Computed values

Task: estimate the HSE06-D3(BJ)//r2SCAN+rVV10 result for the reaction Cu* + Cl* + H2O(g) → Cu vacancy + Cu(OH)(g) + HCl(g) at a top Cu atom (originally bonded to 3 Cl) on (110) surface of CuCl (1.60 nm² cell) (remark: r2SCAN+rVV10 missed its lab check on which materials etch; the whole slab distorted, so it may not be the real surface).
Answer: overall reaction energy per atom removed 4.34 eV